Calculated properties

Ru2Al3 (space group I4/mmm, #139), Au incorporated on the Ru sublattice (AuRu) by PBEsol on r2SCAN geometries (remark: not checked against measurements) -> solution energy (against bulk Au and bulk Ru) 0.48 eV
gaseous WBr, name: tungsten monobromide by binary-encounter-Bethe (BEB) theory on Hartree-Fock orbitals with an ωB97M-V threshold (remark: not checked against measurements; its ionization threshold is unsure) -> total electron-impact ionization cross section at 8 eV 0.00772 Å², total electron-impact ionization cross section at 10 eV 0.577 Å², total electron-impact ionization cross section at 12 eV 1.59 Å²
W(110) surface carrying 14.2 adsorbed bromine atoms per nm², with no termination before adsorption, removal of one surface atom as WBr4(g), 0.85 nm² cell by RPBE//r2SCAN+rVV10 (remark: not checked against measurements; a rebuilt layer, which a real surface needn't reach; an upper bound) -> removal energy (at the easiest site found, with any ligands taken from the surface) -1.71 eV
N2H4* → NH2NH* + H* on Mo(321) precovered with 3.0 (CH3)3CN/nm², 1.67 nm² cell by RPBE//rev-vdW-DF2 (remark: the layer has a lower arrangement that the search missed; the search may have missed a lower arrangement of the layer) -> activation barrier from the adsorbed reactant 0.65 eV
(101)-oriented α-cristobalite SiO2 with a single-silanol surface concentration of 4.9 × 10¹⁴ cm⁻², C atom (in C5H7CuO2; bonded to O and 2 C; one of 2 alike) of the adsorbed product of the step O-H* + Cu(acac)2 → O-Cu(acac)* + Hacac, coverage 0.61 per nm² by r2SCAN ΔSCF on r2SCAN+rVV10 geometries (remark: its lab check passed, but had no case like this; the product may have lower forms) -> core-level C 1s binding energy (from the vacuum level of the adsorbate-free surface, calibrated to one measured line) 292.92 eV
I atom transfer from adsorbed Al(CH2CHCH2)I to the Al-terminated Ni2Al3(10-11) surface, leaving Al(CH2CHCH2)* by rev-vdW-DF2 -> Al-I distance in the transition state (breaking bond) 4.00 Å, magnitude of the transition state's imaginary frequency (rigid slab) 12 cm-1, net Bader charge on the adsorbate in the transition state -1.80 e, zero-point correction to the forward barrier -0.01 eV
OsAl (space group Pm-3m, #221), Ni incorporated on the Os sublattice (NiOs), rich limits set by the pure elements or spontaneous vacancies, ignoring other compounds by RPBE on r2SCAN geometries (remark: not checked against measurements) -> solution energy (Os-rich, Ni from bulk Ni) -0.57 eV, solution energy (Al-rich, Ni from bulk Ni) -1.29 eV
clean Ge(100)-p(2×2) with buckled dimers, intact adsorbed CoCp(CO)2, coverage 0.78 per nm² by r2SCAN on r2SCAN+rVV10 geometries -> shift of the vacuum level by the adsorbate (relative to the adsorbate-free surface) -1.07 eV
non-crystalline In–Ga–Zn oxide with [In]:[Ga]:[Zn] = 1:4:1, Ga atom (bonded to 4 O; 3.82 Å from the defect) at an O vacancy (charge 0; the missing O was bonded to 3 Ga; nearest metals Ga at 1.2 Å, Ga at 1.7 Å, Ga at 3.0 Å, Zn at 3.1 Å and Ga at 3.5 Å) by r2SCAN meta-GGA (remark: not checked against measurements; a learned potential made the glass; with the core hole its sign may differ) -> initial-state Ga 1s binding-energy shift (relative to its element's mean in the defect-free film) -0.21 eV, initial-state Ga 1s binding-energy shift (relative to the same atom without the defect) -0.05 eV
rhombohedral LaAlO3 (space group R-3c, #167), Hf–H complex (Hf_Al–H_i), charge 0 by r2SCAN meta-GGA (remark: such values missed their lab check) -> initial-state O 1s binding-energy shift from the perfect crystal (mean over 2 atoms 4.3 Å from the defect's centre) -0.25 eV
hydroxylated α-Al2O3(0001), with 15.3 bridging OH per nm², reaction O-H* + AsCl3 → O-AsCl2* + HCl (first ligand exchange), 1.37 nm² cell by rev-vdW-DF2//r2SCAN+rVV10 (remark: not checked against measurements) -> adsorption energy before reaction (negative if bound) -0.80 eV, reaction energy (from the separated reactants to the separated products) -0.30 eV, reaction energy (from the separated reactants to the adsorbed products, before desorption) -0.83 eV, desorption energy of the gaseous product 0.53 eV
baddeleyite-type HfO2, Ba–vacancy complex (BaHf–VO), on the O site with 3 Hf neighbours at a mean 2.08 Å, net spin 0 μB at charge 0 and 1 μB at charge -1 by DD-r2SCAN (remark: the host also self-traps holes; such values missed their lab check) -> vertical emission energy if radiative (hole capture at charge -1) 3.77 eV, vertical photoionization energy (hole release from charge 0) 6.54 eV
OH-terminated β-Ga2O3(010) with 5.8 terminal OH/nm² plus 5.8 bridging OH/nm², reaction O-H* + WF6 → O-WF5* + HF (first ligand exchange), 1.37 nm² cell by rev-vdW-DF2//r2SCAN+rVV10 (remark: not checked against measurements; a more strongly bound state lies off this path) -> adsorption energy before reaction (negative if bound) -0.76 eV
product complex of the gas-phase protolysis Rh(CH2CHCHCH2)Cp + HBr → Rh(CH2CHCHCH2)Br + CpH, singlet by ωB97X-D3(BJ) -> H-C distance (bond that the reaction forms) 1.10 Å, H-C Mayer bond order (bond that the reaction forms) 0.94
amorphous InZnO_x (In/Zn = 1/1), Zn atom (bonded to 4 O; 3.45 Å from the defect) at interstitial H (charge -1; as a hydroxyl; nearest metals In at 2.2 Å, Zn at 2.3 Å, Zn at 2.3 Å, Zn at 2.5 Å and Zn at 2.8 Å) by r2SCAN meta-GGA (remark: such values missed their lab check; a learned potential made the glass; it may ionize in a larger cell; metals trap two of the electrons, and in HSE06 such forms are almost never as stable as charge +1) -> quadrupole coupling C_Q of ⁶⁷Zn 20.3 MHz, field-gradient asymmetry η 0.29
Hf–O bond cleavage in the hafnium silicate cluster model Hf(OSiH3)2(OH)–OSiH3 by HF with H3O⁺ in aqueous solution, 3 further explicit waters, etchant at 1 mol/L, its parts already together, an alternative to the lowest path found, a path on which the metal first binds the new group by PBE0-D3(BJ)/SMD//B3LYP-D4 (remark: this method missed its lab check; the metal has fewer neighbors than in many solids, so may react far more easily than its film; the metal may hold too few waters; ωB97M-V's barriers on metals are below measured ones; forms with a further bridge, which can be much lower, were left out) -> Gibbs energy barrier at 25 °C (largest rise from the reactants or any minimum reached first) 42.4 kJ/mol